[AM05] MgVGe (magnesium vanadium germanide) (P4/nmm, No. 129): density of states within about 0.2 eV of the Fermi level = 0.520 states/eV per atom